First-principles data

Task: estimate the CCSD(T)//ωB97X-D3(BJ) result for the gas-phase ion-pair formation e⁻ + SiHFClI → SiHFI⁺ + Cl⁻ + e⁻ (remark: not checked against measurements).
Answer: thermochemical onset at 0 K 8.91 eV

Q: What does DD-r2SCAN + one-dimensional multiphonon theory with HSE06 coupling give for the point defect Ir<sub>Si</sub> in beta-silicon nitride (P6<sub>3</sub>/m, #176) (net spin 1 μB at charge -2 and 0 μB at charge -3, in a metastable form at charge -2) (remark: the spin is unsure; a lower electronic state was found; one vibration describes it poorly; the repulsion is overstated; depends on where the coupling is taken; such values missed their lab check badly, and real capture can be far faster)?
A: The electron-capture cross section of the -2 charge state at 300 K, direct multiphonon process is 1.4e-22 cm².

Task: estimate the B3LYP-D4/C-PCM result for the attack of HF<sub>2</sub>⁻, accompanied by NH<sub>4</sub>⁺, that cleaves the Si–O bond of Si(OSiH<sub>3</sub>)(OH)<sub>2</sub>-OSiH<sub>3</sub> (a molecular model of SiO<sub>2</sub>) in water (3 further explicit waters, etchant at 1 mol/L, its parts already together, associative path) (remark: this method missed its lab check).
Answer: increase in Gibbs energy at 25 °C across the pair of points setting the barrier in ωB97M-V 58.7 kJ/mol

Q: What does HSE06 on r2SCAN geometries give for the intrinsic stacking fault on (111) in a random zinc-blende Cd0.75Zn0.25Te alloy (without segregation) (remark: the same calculation in r2SCAN missed its lab check)?
A: The fault energy is 10.9 mJ/m².

Q: What does r2SCAN + SOC give for Pd<sub>2</sub>Al intermetallic (Pnma, #62) (r2SCAN structure, axes b < a < c)?
A: The resistivity–mean free path product for transport along a, constant-λ approximation is 20.1 ×10⁻¹⁶ Ω m², the ρλ along the b axis at constant λ is 11.2 ×10⁻¹⁶ Ω m², the product of bulk resistivity and electron mean free path for current along c, with constant mean free path is 10.8 ×10⁻¹⁶ Ω m² and the product of bulk resistivity and electron mean free path ρ<sub>0λ</sub> (constant λ, conductivity averaged over directions) is 12.9 ×10⁻¹⁶ Ω m².

Task: estimate the HSE06 on r2SCAN geometries result for an O atom (bonded to 1 In and 2 Ga at 1.86 to 2.18 Å) in amorphous indium gallium zinc oxide with an atomic ratio of In:Ga:Zn = 2:2:1 (defect-free, quenched sample 6) (remark: such values missed their lab check; a learned potential made the glass; the sign means little, as η is near 1).
Answer: nuclear quadrupole coupling constant C_Q of ¹⁷O 3.83 MHz

Q: What does RPBE at r2SCAN's lattice give for the Lu<sub>Hf</sub>–C<sub>O</sub> pair in monoclinic hafnium oxide (P2<sub>1</sub>/c, #14) (charge 0, at a 3-fold site of O, C1 symmetry)?
A: The C–O bond length at the defect is 1.479 Å.

Q: What does RPBE at r2SCAN's lattice give for the point defect O<sub>i</sub> in monoclinic zirconia (charge +2, C1 symmetry)?
A: The average distance between the defect O atom and 2 neighboring O atoms is 1.497 Å.